DFT results

Q: What does DFT (PBEsol) give for the (010) facet of Al2MnWO8 (Cmmm) (film thickness 9.7 Å)?
A: The EA is 6.5 eV.

Q: What does DFT (LDA) give for CsKZn2As2 (P-3m1)?
A: The theoretical energy gap between occupied and unoccupied states is 0.187 eV.

Task: estimate the hybrid DFT (HSE06) result for the (001) facet of Au3In (Pmmn) (film thickness 10.3 Å).
Answer: theoretical band-gap energy 0.0 eV

Q: What does DFT (r2SCAN) give for the (110) facet of Sc2PtPd (Fm-3m) (film thickness 11.5 Å)?
A: The work function is 3.6 eV.

Task: estimate the PBEsol+DMFT result for IrCoGa2 (P4/mmm).
Answer: largest local d moment surviving at long times in the paramagnet 0.279 μ_B, maximum instantaneous local moment of a d shell 1.385 μ_B and quasiparticle mass enhancement 1/Z 1.466

Task: estimate the r²SCAN+D3(BJ)-ATM result for neutral V_Pt in a sheet of Ge2PtS2Te2 (supercell of 35 atoms).
Answer: EA 5.4 eV

Task: estimate the r²SCAN+rVV10 result for neutral Au_Sc in ScNi2Au (P4/mmm) (supercell of 32 atoms).
Answer: DOS near E_F (about ±0.4 eV) 0.318 states/eV per atom

Task: estimate the PET-OMAD-S (machine-learned potential) result for Ta2Nb3VGe4 (Amm2).
Answer: polycrystalline transverse sound velocity 2.670 km/s and Debye temperature (elastic) 354.1 K

Q: What does DFT (r2SCAN) give for Mg2CdZnSe4 (Cm)?
A: The hole eff. mass (directional harmonic avg.) is 0.456 m₀.

Q: What does mBEEF give for the (110) surface of Heusler ScPd2Al (Fm-3m) (6.7 Å film)?
A: The DOS near E_F (about ±0.2 eV) is 0.652 states/eV per atom.

Task: estimate the DFT (r2SCAN) result for the (100) facet of SrRuIrGa2 (I-4m2) (film thickness 10.6 Å).
Answer: average nearest-neighbor distance 2.598 angstrom, film thickness t from the outermost nuclear positions 9.024 angstrom and closest atom–atom distance 2.400 angstrom

Q: What does hybrid DFT (HSE06) give for neutral V_N (site 2 of 3) in In4N3As (P3m1) (supercell of 32 atoms)?
A: The theoretical energy gap between occupied and unoccupied states is 0.000 eV.

Q: What does hybrid DFT (HSE06) give for Ag4CdHgSi2Se2Te6 (Cm)?
A: The Ag2CdSiSeTe3–Ag2HgSiSeTe3 mixing energy (P1 endmembers as reference) is 0.242 meV atom⁻¹.

Q: What does hybrid DFT (HSE06) give for Li substituting for Cu in L12 AuCu3 (Pm-3m) (1 in 24)?
A: The DOS near E_F (about ±0.4 eV) is 0.231 states/eV per atom.

Task: estimate the hybrid DFT (HSE06) result for Ga7AlN5As3 (Cm).
Answer: DOS near E_F (about ±0.4 eV) 0.055 states/eV per atom

Q: What does HSE06+D3(BJ) give for P_S (site 3 of 5) in Sn4PtS10 (P-3m1) (1 out of 30) (remark: doubtful: it includes the strain energy of another functional's geometry)?
A: The substitutional energy is 2.6 eV.

Task: estimate the hybrid DFT (HSE06) result for the (110) facet of Mg2V2O7 (magnesium pyrovanadate) (C2/m) (film thickness 5.0 Å).
Answer: theoretical band-gap energy 4.5 eV

Q: What does SevenNet-l3i5+D3(BJ) (machine-learned potential) give for TiSiO4 (titanium orthosilicate) (P63mc) (remark: doubtful: the cell and its end members may not have kept one structure)?
A: The SiO2–TiO2 mixing energy (P63/mmc endmembers as reference) is 0.762 meV atom⁻¹.

Q: What does hybrid DFT (HSE06) give for a neutral Mn vacancy (3-fold site) in Mn3ZnC2 (P63/mmc) (48-atom cell, from the pure elements) (remark: doubtful: it includes the strain energy of another functional's geometry)?
A: The formation enthalpy is 2.3 eV.

Q: What does r²SCANh give for Rh12Bi6Te17Se (P1)?
A: The theoretical energy gap between occupied and unoccupied states is 0.000 eV.

Q: What does r²SCAN+D3(BJ) give for a 2D form of Sc2STe2 (Cm) (2 monolayers) (remark: doubtful)?
A: The EA is 5.0 eV.

Q: What does hybrid DFT (HSE06) give for the (001) facet of YRuO4 (P21/c) (film thickness 10.8 Å)?
A: The DOS near E_F (about ±0.2 eV) is 0.186 states/eV per atom.

Q: What does DFT (r2SCAN) give for SrSe3 (P-421m)?
A: The strong-absorption edge at α = 10 × 10⁴ cm⁻¹ is 2.273 eV, the reflectance R at λ = 589 nm is 31.68 %, the n(589 nm) is 3.545, the k (589 nm) is 0.317, the n(193 nm) is 2.030 and the k (193 nm) is 1.634.

Q: What does DFT (PBEsol) give for RhAu4 (I4/m)?
A: The lowest optical-branch frequency at the BZ center (negative for an imaginary mode) is 84.77 cm⁻¹.